[EAM (force field)] Cu2Ti3 in No. 139: elastic tensor component C44 = 74.05 GPa, Poisson's ratio (Voigt–Reuss–Hill average) = 0.354, isotropic aggregate V_P = 5.126 km s⁻¹, v_t (polycrystal) = 2.437 km s⁻¹, θ_D from elastic constants = 327.8 K; vs observed: Cu0.4Ti0.6 (alloy, amorphous): Debye temperature = 306 K (calorimetric, melt-spun ribbon, from low-temperature T^3 term, pulse calorimetry)
[PET-OMat-S (machine-learned potential)] Al4CaRhSi2 in No. 123: elastic tensor component C44 = 49.71 GPa, Poisson's ratio (Voigt–Reuss–Hill average) = 0.287, isotropic aggregate V_P = 6.434 km s⁻¹, v_t (polycrystal) = 3.515 km s⁻¹, θ_D from elastic constants = 444.1 K